Simulation summary

the gas-phase ion-pair formation e⁻ + SnMe3(NHMe) → SnMe3⁻ + NHMe⁺ (rearranged) + e⁻ was studied in ωB97M-V//ωB97X-D3(BJ) (remark: not checked against measurements), where its reaction threshold energy from thermochemistry at 0 K equals 7.35 eV.
Within B2GP-PLYP-D3(BJ)//ωB97X-D3(BJ), the gas-phase dissociative electron attachment e⁻ + ReS2 → ReS⁻ + S (remark: not checked against measurements) is found to have a reaction threshold energy from thermochemistry at 0 K of 3.24 eV.
Within ωB97M-V//ωB97X-D3(BJ), fragmentation of the vapor-phase THF complex InF3(C4H8O) on electron capture into a InF3⁻ ion and a THF molecule (thf: tetrahydrofuran) (remark: not checked against measurements) is found to have a reaction threshold energy from thermochemistry at 0 K of -1.13 eV.
Within B2GP-PLYP-D3(BJ)//ωB97X-D3(BJ), the ionizing electron–Ir(NH2) collision yielding NH2⁺ + Ir + 2e in the gas phase (remark: not checked against measurements) is found to have a reaction threshold energy from thermochemistry at 0 K of 14.19 eV.
the electron-induced heterolytic cleavage MoH(CO)5 → Mo(CO)5⁺ + H⁻ in the gas phase was studied in r2SCAN-D4//ωB97X-D3(BJ) (remark: not checked against measurements), where its reaction threshold energy from thermochemistry at 0 K equals 9.31 eV.
Within ωB97M-V//ωB97X-D3(BJ), the gas-phase dissociative electron attachment e⁻ + TiCl(NH2)2 → TiCl(NH2) + NH2⁻ (remark: not checked against measurements) is found to have a reaction threshold energy from thermochemistry at 0 K of 3.30 eV.
Within r2SCAN-D4//ωB97X-D3(BJ), the gas-phase ion-pair formation e⁻ + CoH(CO) → Co(CO)⁺ + H⁻ + e⁻ (remark: not checked against measurements) is found to have a reaction threshold energy from thermochemistry at 0 K of 9.57 eV.
Within r2SCAN-D4//ωB97X-D3(BJ), dissociative electron capture by gaseous BBrI2 to give BBrI + I⁻ (remark: not checked against measurements) is found to have a reaction threshold energy from thermochemistry at 0 K of 0.22 eV.
Within r2SCAN-D4//ωB97X-D3(BJ), dissociative electron capture by gaseous GeClBr to give GeBr + Cl⁻ (remark: not checked against measurements) is found to have a reaction threshold energy from thermochemistry at 0 K of 0.50 eV.
Within r2SCAN-D4//ωB97X-D3(BJ), dissociative electron capture by gaseous BBr2I to give BBrI + Br⁻ (remark: not checked against measurements) is found to have a reaction threshold energy from thermochemistry at 0 K of 0.76 eV.
Within PBE0-D3(BJ)//ωB97X-D3(BJ), the gas-phase ion-pair formation e⁻ + InMe2(nPr) → InMe(nPr)⁺ + CH3⁻ + e⁻ (remark: not checked against measurements) is found to have a reaction threshold energy from thermochemistry at 0 K of 8.30 eV.
the gas-phase dissociative ionization e⁻ + SF → S + F⁺ + 2 e⁻ was studied in B2GP-PLYP-D3(BJ)//ωB97X-D3(BJ) (remark: not checked against measurements), where its reaction threshold energy from thermochemistry at 0 K equals 20.90 eV.
the gas-phase dissociative electron attachment e⁻ + Pt(CO)3(PH3) → Pt(CO)2(PH3)⁻ + CO was studied in PBE0-D3(BJ)//ωB97X-D3(BJ) (remark: not checked against measurements), where its reaction threshold energy from thermochemistry at 0 K equals -0.01 eV.
Within r2SCAN-D4//ωB97X-D3(BJ), the gas-phase dissociative ionization e⁻ + Hf(SiH3)Cl3 → HfCl3⁺ + SiH3 + 2 e⁻ (remark: not checked against measurements) is found to have a reaction threshold energy from thermochemistry at 0 K of 10.28 eV.
the gas-phase dissociative ionization e⁻ + CF3C≡CH → CF3CC + H⁺ + 2 e⁻ (parent molecule: 3,3,3-trifluoropropyne) was studied in ωB97M-V//ωB97X-D3(BJ), where its reaction threshold energy from thermochemistry at 0 K equals 19.34 eV.
Within B2GP-PLYP-D3(BJ)//ωB97X-D3(BJ), the gas-phase electron-impact dissociative ionization e + RuHF2 → RuHF⁺ + F + 2e (remark: not checked against measurements) is found to have a reaction threshold energy from thermochemistry at 0 K of 13.72 eV.